Calculations on CaNiIn (C2/m, #12) with DFT (r2SCAN) yield a Ni quadrupolar coupling constant CQ (absolute value) of 12.5 MHz, a maximum nickel nuclear quadrupole resonance (NQR) frequency of 6.24 MHz, a principal component of the electric field gradient at the indium site of 9.67 ×10²¹ V/m², a quadrupole asymmetry parameter for indium of 0.06, an In quadrupolar coupling constant CQ (absolute value) of 180 MHz and a maximum indium nuclear quadrupole resonance (NQR) frequency of 30.1 MHz.
Calculations on Li4AmAs2 (R-3m) with DFT (r2SCAN) yield a mean energy of the filled arsenic 4p states measured from the Fermi level of -2.72 eV.
With DFT (r2SCAN), we obtain for ScMg5Cu6 (Cmmm, #65) a NN Mg–Cu separation of 2.69 Å and a NN Sc–Cu separation of 2.71 Å.
Calculations on CsNaO (P4/nmm, #129) with r2SCAN+rVV10 yield a convex hull distance ΔE_hull of 0.0 meV atom⁻¹, a cohesive energy per atom of 2.88 eV atom⁻¹ and a volumetric mass density of 4.65 g/cm^3.
Calculations on Ca5In2Sb6 (Pbam, #55) with r2SCAN+rVV10 yield a pressure derivative of the band gap of -25.7 meV/GPa, a calculated hydrostatic deformation potential of the gap (dE_g/dlnV) of 1.06 eV, a calculated direct-gap volume deformation potential aV of 1.07 eV and a bulk modulus (K) of 41.0 GPa. When Ca5In2Sb6 (Pbam) is measured, the bulk modulus is 38.2 GPa (speed of sound).
With r2SCAN+U, we obtain for TiV3O8 (Cc) a b-axis hole mass mh,b of 2.0 m_0 and an a-axis hole effective mass of 3.2 m_0.
Calculations on Pd2SbTe (P-6m2, #187) with DFT (r2SCAN) (remark: metallic, and in good metals electrons carry most of the heat) yield a K/G of 3.79, a longitudinal sound velocity vL of 4.03 km s⁻¹, a transverse wave speed cT of 1.78 km s⁻¹, an average elastic wave velocity vm of 2.01 km s⁻¹, a Debye temp. of 216 K and a minimum lattice thermal conductivity κ_min of 0.55 W m-1 K-1.
With DFT (r2SCAN), we obtain for Cm2OS2 (P21/c) a magnitude of the Cm spin magnetic moment with spin-orbit coupling of 6.18 μB.
With DFT (r2SCAN), we obtain for Ca5Ir19P12 (P-62m, #189) an average Bader volume of Ca of 11.7 Å³, an average Bader volume of Ir of 17.4 Å³ and an average Bader volume of P of 12.9 Å³.
Calculations on CaCu2F8 (I422) with DFT (r2SCAN) yield a convex hull distance ΔE_hull of 75 meV atom⁻¹, a cohesive energy per atom of 3.83 eV atom⁻¹ and a volumetric mass density of 3.66 g/cm^3.
With r2SCAN+rVV10, we obtain for Rb2Cd3Br8 (C2/m) a mean Bader effective charge QB of Rb of 0.86 e, a mean Bader effective charge QB of Cd of 1.10 e and a mean Bader effective charge QB of Br of -0.63 e.
Calculations on Ac2AgSbO6 (C2/m, #12) with r2SCAN shifted to the HSE06 gap yield a n(0) of 2.03, an electronic part of the relative permittivity (εel) of 4.12, a n at 589 nm of 2.07, a birefringence in the long-wavelength limit of 0.037, a birefringence at a wavelength of 589 nm of 0.040 and an Abbe's number of 32.